## K2Ge2O3 [No. 199]
G0W0@r²SCAN, before the exciton results
computed G0W0 band gap without excitonic effects: 3.37 eV

## Rh2CdO4 [No. 227]
G0W0@r²SCAN, before the exciton results
computed G0W0 band gap without excitonic effects: 2.17 eV

## tetragonal YOCl
G0W0@r²SCAN, before the exciton results
computed G0W0 band gap without excitonic effects: 7.29 eV